Computed values

| Crystal | Space group | System | Method | Remark | Result | expt. |
|---|---|---|---|---|---|---|
| diamond cubic Si | Fd-3m, no. 227 | substitutional Mg atom, net spin 3 μB at charge +1 and 2 μB at charge 0 | hybrid DFT (HSE06) | the spin is unsure | (+/0) donor level above the valence band 0.20 eV; (+/0) donor level below the conduction band 0.94 eV | Si (Fd-3m): defect level below the conduction band = 0.11 eV (for Mg, donor), defect level below the conduction band = 107.5 meV (for Mg, donor, optical ionisation energy) |
| gaseous BHMe⁺ | - | singlet, cation of: hydrido(methyl)boron | ωB97X-D3(BJ) | - | distance from the boron centre to a ligand hydrogen atom 1.176 Å; R_B–C 1.461 Å; carbon–boron–hydrogen angle 180 deg | - |
| neutral complex [SnCl4(H2O)2] in water | - | octahedral, singlet | B3LYP-D4/C-PCM with no outer waters | - | shortest Sn–Cl bond distance 2.405 Å; length of the longest tin–chlorine bond 2.414 Å; tin–water bond length 2.273 Å | - |
| tetragonal (P42/nmc) HfO2 co-doped with Y on 6.25% and Gd on 6.25% of the cation sites, with compensating vacancies on 3.12% of the O sites | - | stress-free, one quasi-random Hf28Y2Gd2O62 cell | DFT (r2SCAN) | not checked against measurements; the tetragonal cell is distorted, and is tetragonal only on average | ε∞ (mean) 4.62 | - |
| a single Mn adatom on Al(111) | - | - | DFT (PBEsol) | the same calculation in r2SCAN+rVV10 missed its lab check on barriers | Ed (hopping, easiest direction) 0.043 eV | - |
| amorphous InGaZnO4 | - | O atom (neighbours Zn at 1.95 Å (which has 4 O), Zn at 2.04 Å (4 O), In at 2.13 Å (5 O), In at 2.38 Å (6 O); 2.61 Å from the defect) at interstitial H (charge 0; as H on metal; nearest metals Zn at 1.7 Å, In at 1.9 Å, Ga at 2.8 Å, Zn at 2.8 Å and In at 2.9 Å) | LAK on r2SCAN geometries | a learned potential made the glass; the structure isn't a minimum in HSE06; this form is never the stable one in HSE06 | ¹⁷O Fermi contact term -15.2 MHz; ¹⁷O hyperfine principal value (smallest in magnitude) -3.6 MHz; ¹⁷O hyperfine principal value (intermediate in magnitude) -3.7 MHz; largest-magnitude principal value of the ¹⁷O hyperfine tensor -38.4 MHz | - |
| the reaction CH3CH* → CH3C* + H* on N-terminated ε-TaN(10-11) | - | - | r2SCAN+rVV10//rev-vdW-DF2 | not checked against measurements | ΔE_rxn (species adsorbed separately) -0.73 eV | - |
| gas-phase reaction GeCl3(NSi2H6) → GeCl3 + NSi2H6 | - | NSi2H6: disilylamido | a collision-limit estimate on r2SCAN-D4//PBE0-D3(BJ) | not checked against measurements | upper limit of log10 k∞ (k∞ in s⁻¹) at 200 °C -17.3; upper limit of log10 k∞ (k∞ in s⁻¹) at 300 °C -10.8; upper limit of log10 k∞ (k∞ in s⁻¹) at 400 °C -6.2 | - |
| amorphous InGaZnO_x (In/Ga/Zn molar ratio 1/3/2) | - | O atom (bonded to 1 In and 2 Zn; 2.74 Å from the defect) at an O vacancy holding one H (charge -1; as H on metal; the missing O was bonded to 1 In and 2 Ga; nearest metals Ga at 1.5 Å, Ga at 1.7 Å, In at 2.7 Å, Zn at 3.1 Å and In at 3.5 Å) | HSE06 on r2SCAN geometries | such values missed their lab check; a learned potential made the glass; metals trap two of the electrons, and in HSE06 such forms are almost never as stable as charge +1 | ¹⁷O C_Q 5.00 MHz | - |
| Ir(C2H4)2Cp adsorbed on Si-terminated IrSi(011) (axes b < a < c) | - | - | rev-vdW-DF2 | an adsorbed state has a lower form, perhaps behind a barrier | d_min(Ir–Si), adsorbate Ir to surface Si 2.83 Å; longest intra-adsorbate Ir-C bond length 2.31 Å; longest C–C bond in the adsorbed species 1.44 Å | - |
| AlBrI2* -> AlBrI* + I* on γ-TiAl(110) with Al termination | - | - | rev-vdW-DF2 | the saddle is mainly another motion than the bond's breaking | aluminum-iodine distance in the activated complex (bond being broken) 2.83 Å; magnitude of the TS imaginary frequency with the slab atoms held fixed 6 cm-1; net QTAIM charge on the adsorbate in the transition state -1.23 e; ZPVE correction to the forward barrier height 0.00 eV | - |
| α-cristobalite SiO2(101) with 4.9 single silanols per nm² | - | O atom (in C8H12HfNO2; bonded to C and Hf; accepting an H bond from O; one of 2 alike) of the adsorbed product of the step O-Hf(C5H5)(NMe2)2* + HCOOH → O-Hf(C5H5)(NMe2)(O2CH)* + HNMe2 (earlier: HfCp(NMe2)3 binds at O-H and loses NMe2 as HNMe2), coverage 0.61 per nm² | r2SCAN+rVV10 | the product may have lower forms | interatomic distance between bonded O and C atoms 1.26 Å; interatomic distance between bonded O and Hf atoms 2.35 Å; length of the hydrogen bond accepted from oxygen, measured between H and the acceptor 1.75 Å; height along the surface normal, measured from the adsorbate-free slab's topmost heavy atom 1.5 Å | - |